Computed values

compound & case & theory & remark & computed dopant-induced band-gap change ΔEg between host-derived band edges [eV] \\
\hline
lutetium-doped R3m InGaZnO4 with a dopant concentration of 1.4×10²¹ cm⁻³ (11.1% of the indium sites) & crystalline, Ga and Zn in distinct layers, ordered neutral dopants, lattice constants fixed at pristine r2SCAN values, SOC neglected & HSE06 on r2SCAN geometries & this method missed its lab check & 0.129 \\
tellurium-doped germanium (Fd-3m) with a substitutional dopant concentration of 6.8×10²⁰ cm⁻³ (1.56 at.%) & periodic arrangement of neutral dopant atoms, undoped bulk r2SCAN cell dimensions, without spin-orbit coupling, E_CBM evaluated at L & TASK on r2SCAN geometries & the same calculation in HSE06 missed its lab check; the band edge that is followed isn't the host's outermost in this method & -0.025 \\
hexagonal ZnO (P63mc) with B substituting for 2.78% of the Zn atoms (1.2×10²¹ cm⁻³) & without spin-orbit coupling, periodic arrangement of neutral dopant atoms, undoped bulk r2SCAN cell dimensions & TASK on r2SCAN geometries & the same calculation in HSE06 missed its lab check & -0.094 \\
P-4m2 Si3Ge doped with 1.5×10²¹ cm⁻³ Sb (12.5% of the Ge sites) & ordered alloy supercell, periodic charge-neutral doping, pristine r2SCAN lattice constants, SOC not included & LAK on r2SCAN geometries & the same calculation in HSE06 missed its lab check & -0.133 \\
carbon-doped germanium (Fd-3m) with a substitutional dopant concentration of 6.8×10²⁰ cm⁻³ (1.56 at.%) & periodic arrangement of neutral dopant atoms, undoped bulk r2SCAN cell dimensions, without spin-orbit coupling, E_CBM evaluated at L & HSE06 on r2SCAN geometries & this method missed its lab check; other states lie between the host-like edges; the band edge that is followed isn't the host's outermost in this method & -0.068 \\
Si3Ge (P-4m2) with Al on 2.08% of the Si sites (7.5×10²⁰ cm⁻³) & ordered alloy, periodic array of neutral dopants, site beside 2 Si and 2 Ge, at the undoped r2SCAN lattice, site symmetry mm2, no spin-orbit coupling & TASK on r2SCAN geometries & the same calculation in HSE06 missed its lab check; another form is close in energy, and other methods may prefer it & -0.050 \\
P-4m2 Si3Ge doped with 1.5×10²¹ cm⁻³ Bi (12.5% of the Ge sites) & ordered alloy supercell, periodic charge-neutral doping, pristine r2SCAN lattice constants, SOC not included & TASK on r2SCAN geometries & the same calculation in HSE06 missed its lab check & -0.412 \\
SiGe (F-43m) with Ga replacing 1.56% of the Si atoms (3.7×10²⁰ cm⁻³) & ordered alloy supercell, periodic charge-neutral doping, pristine r2SCAN lattice constants, SOC not included & TASK on r2SCAN geometries & the same calculation in HSE06 missed its lab check & -0.044 \\